orthorhombic BaGd2S4 (barium gadolinium sulfide) (Pnma, orthorhombic) by r²SCAN+rVV10 => rms displacement along one axis at 0 K (Ba) 0.038 Å, rms displacement along one axis at 0 K (Gd) 0.035 Å, rms displacement along one axis at 0 K (S) 0.052 Å
rhombohedral zirconium nitride iodide (ZrNI) (R-3m, rhombohedral) by r²SCAN+rVV10 => rms displacement along one axis at 0 K (Zr) 0.033 Å, rms displacement along one axis at 0 K (N) 0.052 Å, rms displacement along one axis at 0 K (I) 0.037 Å
V5Si3 (P63/mcm) by r²SCAN => rms displacement along one axis at 0 K (V) 0.039 Å, rms displacement along one axis at 0 K (Si) 0.045 Å
SrSO3 (P21/m) by r²SCAN => rms displacement along one axis at 0 K (Sr) 0.042 Å, rms displacement along one axis at 0 K (S) 0.045 Å, rms displacement along one axis at 0 K (O) 0.063 Å
monoclinic BaTaF7 (barium tantalum fluoride) (P21/m, monoclinic) by r²SCAN => rms displacement along one axis at 0 K (Ba) 0.038 Å, rms displacement along one axis at 0 K (Ta) 0.032 Å, rms displacement along one axis at 0 K (F) 0.069 Å
orthorhombic BaVN2 (barium vanadium nitride) (Cmce, orthorhombic) by r²SCAN => rms displacement along one axis at 0 K (Ba) 0.038 Å, rms displacement along one axis at 0 K (V) 0.039 Å, rms displacement along one axis at 0 K (N) 0.061 Å
trigonal ScSiTe3 (P-31m, trigonal) by r²SCAN+rVV10 => rms displacement along one axis at 0 K (Sc) 0.050 Å, rms displacement along one axis at 0 K (Si) 0.051 Å, rms displacement along one axis at 0 K (Te) 0.041 Å
BaSr3Si2 (Pmc21) by r²SCAN => rms displacement along one axis at 0 K (Ba) 0.045 Å, rms displacement along one axis at 0 K (Sr) 0.049 Å, rms displacement along one axis at 0 K (Si) 0.061 Å
L10 NiCu (P4/mmm) by r²SCAN => rms displacement along one axis at 0 K (Ni) 0.041 Å, rms displacement along one axis at 0 K (Cu) 0.039 Å
orthorhombic YScS3 (yttrium scandium sulfide) (Pnma, orthorhombic) by r²SCAN => rms displacement along one axis at 0 K (Y) 0.044 Å, rms displacement along one axis at 0 K (Sc) 0.046 Å, rms displacement along one axis at 0 K (S) 0.053 Å
cubic PtSnSe (platinum tin selenide) (P213, cubic) by r²SCAN => rms displacement along one axis at 0 K (Pt) 0.029 Å, rms displacement along one axis at 0 K (Sn) 0.034 Å, rms displacement along one axis at 0 K (Se) 0.037 Å
orthorhombic KNa2AuO2 (potassium sodium gold oxide) (Pnnm, orthorhombic) by r²SCAN => rms displacement along one axis at 0 K (K) 0.063 Å, rms displacement along one axis at 0 K (Na) 0.068 Å, rms displacement along one axis at 0 K (Au) 0.036 Å, rms displacement along one axis at 0 K (O) 0.064 Å
alpha-Na3PO4 (P-421c) by r²SCAN => rms displacement along one axis at 0 K (Na) 0.067 Å, rms displacement along one axis at 0 K (P) 0.043 Å, rms displacement along one axis at 0 K (O) 0.064 Å
cubic Sr-Bi compound SrBi3 (Pm-3m, cubic) by r²SCAN+rVV10 => rms displacement along one axis at 0 K (Sr) 0.049 Å, rms displacement along one axis at 0 K (Bi) 0.043 Å
triclinic hafnium titanate (HfTiO4) (P1, triclinic) by r²SCAN => rms displacement along one axis at 0 K (Hf) 0.029 Å, rms displacement along one axis at 0 K (Ti) 0.039 Å, rms displacement along one axis at 0 K (O) 0.054 Å
tetragonal Pr-Cu-Al compound PrCuAl3 (I4mm, tetragonal) by r²SCAN => rms displacement along one axis at 0 K (Pr) 0.034 Å, rms displacement along one axis at 0 K (Cu) 0.044 Å, rms displacement along one axis at 0 K (Al) 0.053 Å
hexagonal Ti5Ge3 (titanium germanide) (P63/mcm, hexagonal) by r²SCAN => rms displacement along one axis at 0 K (Ti) 0.042 Å, rms displacement along one axis at 0 K (Ge) 0.037 Å
mercury indium sulfide thiospinel by r²SCAN => rms displacement along one axis at 0 K (Hg) 0.043 Å, rms displacement along one axis at 0 K (In) 0.042 Å, rms displacement along one axis at 0 K (S) 0.051 Å
K2LiAlP2 (Ibam) by r²SCAN => rms displacement along one axis at 0 K (K) 0.063 Å, rms displacement along one axis at 0 K (Li) 0.091 Å, rms displacement along one axis at 0 K (Al) 0.052 Å, rms displacement along one axis at 0 K (P) 0.054 Å
monoclinic Cu2Al2SeS3 (C2, monoclinic) by r²SCAN => rms displacement along one axis at 0 K (Cu) 0.053 Å, rms displacement along one axis at 0 K (Al) 0.051 Å, rms displacement along one axis at 0 K (Se) 0.041 Å, rms displacement along one axis at 0 K (S) 0.049 Å
monoclinic B13N2 (C2/m, monoclinic) by r²SCAN => rms displacement along one axis at 0 K (B) 0.051 Å, rms displacement along one axis at 0 K (N) 0.045 Å
monoclinic beryllium metaphosphate (BeP2O6) (P21/c, monoclinic) by r²SCAN => rms displacement along one axis at 0 K (Be) 0.060 Å, rms displacement along one axis at 0 K (P) 0.041 Å, rms displacement along one axis at 0 K (O) 0.060 Å
Sr2CuGaO3S (P4/nmm) by r²SCAN => rms displacement along one axis at 0 K (Sr) 0.039 Å, rms displacement along one axis at 0 K (Cu) 0.055 Å, rms displacement along one axis at 0 K (Ga) 0.036 Å, rms displacement along one axis at 0 K (O) 0.059 Å, rms displacement along one axis at 0 K (S) 0.051 Å
monoclinic barium metasilicate (BaSiO3) (C2/c, monoclinic) by r²SCAN => rms displacement along one axis at 0 K (Ba) 0.037 Å, rms displacement along one axis at 0 K (Si) 0.043 Å, rms displacement along one axis at 0 K (O) 0.060 Å